Task: estimate the hybrid DFT (HSE06) result for an Ir_Sr center in orthorhombic SnSrO3 (space group Imma) (1 in 8) (remark: doubtful: it includes the strain energy of another functional's geometry).
Answer: energy of substitution 9.95 eV

Task: estimate the vdW-DF-cx result for Mo substituting for V in A15 V3Sn (space group Pm-3n) (1 in 24) (remark: doubtful: it includes the strain energy of another functional's geometry).
Answer: energy of substitution -0.06 eV

Q: What does PET-OMat-S (machine-learned potential) give for a Sc_Ca center in cubic CaSrBa2 (space group F-43m) (1 in 8)?
A: The energy of substitution is 1.12 eV.

Q: What does DFT (PBEsol) give for a Bi_Hf center in cubic Hf3N4 (1 in 12)?
A: The energy of substitution is 7.88 eV.

Q: What does SOGGA give for Bi substituting for Se in Hg2SSe (space group I-42d) (1 in 10)?
A: The energy of substitution is 1.63 eV.

Task: estimate the DFT (PBEsol) result for a S_Se center in tetragonal Ir2ZnSe4 (space group I4_1/amd) (1 in 16).
Answer: energy of substitution -0.25 eV

Task: estimate the r2SCAN+SOC result for a Sr_La center (site 1 of 2) in hexagonal AlLaGe (space group P6_3/mmc) (1 in 12).
Answer: energy of substitution 0.67 eV

Q: What does PET-OMat-S (machine-learned potential) give for a Fe_Cr center in tetragonal Pd6MnCr (space group P4/mmm) (1 in 4)?
A: The energy of substitution is -0.04 eV.

Q: What does DFT (PBEsol) give for a Ca_La center (15-fold site) in monoclinic Sn5Pd2La4 (space group C2/m) (1 in 12)?
A: The energy of substitution is 0.60 eV.

Task: estimate the BEEF-vdW result for a Si_Ga center (next to 4 Sb) in monoclinic Ga6AsSb5 (space group C2) (1 in 24) (remark: doubtful: it includes the strain energy of another functional's geometry).
Answer: energy of substitution 0.88 eV

Q: What does PET-OMat-S (machine-learned potential) give for a Sn_Pd center in monoclinic PdZrSrTe3 (space group P2_1/m) (1 in 4)?
A: The energy of substitution is 1.49 eV.

Q: What does hybrid DFT (HSE06) give for S substituting for Se in Pd3Tl2Se2 (space group R-3m) (1 in 8)?
A: The energy of substitution is 0.02 eV.

Q: What does hybrid DFT (HSE06) give for Zr substituting for Ta in Ta3Zn2N (space group P4132) (1 in 12) (remark: doubtful: it includes the strain energy of another functional's geometry)?
A: The energy of substitution is -0.22 eV.

Q: What does DFT (r2SCAN) give for an Ag_Cu center in tetragonal CuO (space group I4/m) (1 in 16)?
A: The energy of substitution is 0.97 eV.

Q: What does DFT (PBEsol) give for a Hg_Al center (site 2 of 2) in monoclinic AlGa2N3 (space group Pm) (1 in 8)?
A: The energy of substitution is 6.66 eV.

Q: What does DFT (r2SCAN) give for a Sr_K center in monoclinic KCsO2 (space group C2/c) (1 in 8)?
A: The energy of substitution is -0.38 eV.

Q: What does PET-OMat-S (machine-learned potential) give for a Sc_Y center in orthorhombic AgYMg2 (space group Cmcm) (1 in 8)?
A: The energy of substitution is 0.36 eV.

Task: estimate the DFT (LDA) result for a Ti_Sc center in tetragonal AlSc4N5 (space group I4/m) (1 in 12) (remark: doubtful: it includes the strain energy of another functional's geometry).
Answer: energy of substitution 0.07 eV

Task: estimate the DFT (LDA) result for a Mg_Ag center in rhombohedral NiAgTe2 (space group R-3m) (1 in 7) (remark: doubtful: it includes the strain energy of another functional's geometry).
Answer: energy of substitution -1.04 eV

Task: estimate the DFT (LDA) result for a Ra_Rb center (next to 3 Cu, 4 K, 4 Rb and 3 Sb) in rhombohedral CuK2Rb3Sb2 (space group R-3m) (1 in 12) (remark: doubtful: it includes the strain energy of another functional's geometry).
Answer: energy of substitution 0.39 eV

Task: estimate the DFT (r2SCAN) result for Al substituting for Ge in Ru4Zn2GaGe (space group P4/mmm) (1 in 4).
Answer: energy of substitution -0.59 eV

Task: estimate the DFT (PBEsol) result for Ba substituting for Ca in Ca2Rh3Pt (space group R-3m) (1 in 8).
Answer: energy of substitution 1.06 eV

Task: estimate the WC result for a Ni_Ag center in cubic AgPdSrBa (space group F-43m) (1 in 8) (remark: doubtful: it includes the strain energy of another functional's geometry).
Answer: energy of substitution 1.22 eV

Task: estimate the MS0 result for a Nb_V center in trigonal V2HfBaO8 (space group P-3m1) (1 in 6) (remark: doubtful: it includes the strain energy of another functional's geometry).
Answer: energy of substitution -0.84 eV

Task: estimate the AM05 result for a Sb_Se center in monoclinic Sn3TiS6Se2 (space group C2) (1 in 4) (remark: doubtful: it includes the strain energy of another functional's geometry).
Answer: energy of substitution 1.21 eV

Task: estimate the DFT (PBEsol) result for a Zn_In center (7-fold site) in orthorhombic In3Au5 (space group Cmcm) (1 in 12).
Answer: energy of substitution 0.19 eV

Task: estimate the DFT (r2SCAN) result for a Si_Bi center in trigonal Bi2ZnZr3Hf3 (space group P31m) (1 in 12).
Answer: energy of substitution -0.64 eV

Task: estimate the hybrid DFT (HSE06) result for a Cd_Sn center in orthorhombic SnNi2As (space group Pmmn) (1 in 8).
Answer: energy of substitution 0.64 eV

Q: What does SevenNet-l3i5 (machine-learned potential) give for Sn substituting for Bi in Au4In7Bi (space group P-43m) (1 in 4)?
A: The energy of substitution is -0.21 eV.

Task: estimate the PET-OMat-S (machine-learned potential) result for As substituting for N (site 2 of 3) in alpha-P3N5 (space group C2/c) (1 in 20).
Answer: energy of substitution 3.79 eV

Q: What does TM give for a vanadium atom occupying a Nb lattice site (next to 2 Au and 12 Nb) in tetragonal Au2Nb3 (space group I4/mmm) (1 in 15) (remark: doubtful: it includes the strain energy of another functional's geometry)?
A: The energy of substitution is 0.29 eV.

Q: What does vdW-DF2 give for Nb substituting for Ni in L10 NiPt (space group P4/mmm) (1 in 16) (remark: doubtful: it includes the strain energy of another functional's geometry)?
A: The energy of substitution is -1.99 eV.